DFT results

| compound | space group | theory | average electron effective mass [m0] |
|---|---|---|---|
| tetragonal BeCdSn2Sb4 | I-42m | MGGAC | 0.13 |